crystal, case, method, interatomic distance R(Y-Cl) for the bond cleaved during the reaction [angstrom], Y-Cl MBO (bond broken on reaction), interatomic distance R(H-N) for the bond cleaved during the reaction [angstrom], H-N MBO (bond broken on reaction), Y-N bond distance (bond that forms during the reaction) [angstrom], Mayer bond order of the new Y–N bond made by the reaction
reactant-complex minimum on the gas-phase potential energy surface for the protolysis YCl3 + (CH3)2NNH2 → Y(CH3N(CH3)NH)Cl2 + HCl, calculated as a singlet, ωB97X-D3(BJ), 2.49, 0.88, 1.02, 0.95, 2.38, 0.54